{"formula": "Te8S", "sg": "C2", "xc": "DFT-PBE", "calculated energy band gap [eV]": 0.18}